Simulation summary

Task: estimate the r2SCAN meta-GGA result for Au2Y (I4/mmm).
Answer: V/N 20.9 A^3/atom